Mg6SnO8 (Fm-3m) (+0.75% biaxial strain in the (001) plane) was studied in GGA-PBEsol, where its atomic volume equals 10.5 Å^3/atom.

AgBC4N4 (P-43m) (+0.8% biaxial strain in the (001) plane) was studied in GAM, where its atomic volume equals 20.0 Å^3/atom.

La4FeCuCo2Ge8 (Cm, No. 8) was studied in GGA-PBEsol, where its atomic volume equals 18.9 Å^3/atom.

Within GAM, CdSnTe2 (P4/mmm) is found to have an atomic volume of 33.9 Å^3/atom.